First-principles data

Within r²SCAN, the (010) face of Mo$_3$Zr$_2$Si$_4$ (space group P2$_1$/c, #14) (t$_{film}$ = 6.7 Å) is found to have a work function of 3.65 eV.